Computed values

[r2SCAN+rVV10] AgAlSe2 (P3m1), (11-20) surface: surface energy γ = 0.46 J m-2